| crystal | space group | case | functional | remark | change in the rigid work of separation per Os atom (from the pure crystal's) [eV] | peak traction (in rigid separation) [GPa] | relative change in the peak traction (from the pure crystal's) [%] |
|---|---|---|---|---|---|---|---|
| Cu | Fm-3m | cleavage through a sheet of Os on Cu sites in the (111) plane, 4.52 Os per nm² or 1 per 4 primitive cells of the plane, neutral cell, cut between atomic planes 2.06 Å apart | r2SCAN | not checked against measurements | 0.51 | 25.9 | 16.4 |